{"compound": "TiWS2Se2", "space_group": "P-3m1, trigonal", "system": "+0.5% isotropic strain within the (0001) plane", "method": "r2SCAN+D3(BJ)", "volume per atom [Å³/atom]": 20.0}
{"compound": "SrTa2O6", "space_group": "P4/mmm, tetragonal", "method": "HSE", "bulk elastic modulus [GPa]": 222}
{"compound": "WMoAs2Br2", "space_group": "P3m1, trigonal", "system": "-2% isotropic strain within the (0001) plane", "method": "r2SCAN+rVV10", "volume per atom [Å³/atom]": 20.0}
{"compound": "SnTe2", "space_group": "I4/mcm, tetragonal", "method": "GGA-PBEsol", "elastic tensor component C33 [GPa]": 49.41, "elastic tensor component C44 [GPa]": 24.73, "ν_VRH": 0.342}